{"compound": "NbTeI", "space_group": "R3m, No. 160", "method": "r2SCAN+rVV10", "heat of formation [eV per atom]": -0.61}
{"compound": "lithium nickel sulfide (Li3NiS8)", "space_group": "R-3, No. 148", "method": "r2SCAN", "mass density [g/cm3]": 2.79, "energy relative to the most stable decomposition products [meV atom⁻¹]": 127, "crystal binding energy relative to isolated atoms [eV per atom]": 3.28, "total DOS at the Fermi energy [per eV per atom]": 0.51}
{"compound": "intermetallic MgPt", "space_group": "P4/mmm, No. 123", "system": "spin-orbit: if heavy", "method": "Ziman's formula (on r2SCAN's electron-phonon coupling, with PBEsol's spin-orbit correction)", "relative increase in electron-phonon resistivity with temperature at 300 K in r²SCAN (spin-orbit correction included, if any) [% per K]": 0.356}
{"compound": "calcium thorium hydride (CaThH4)", "space_group": "P4/mmm, No. 123", "method": "PBEsol", "heat of formation [eV per atom]": -0.58}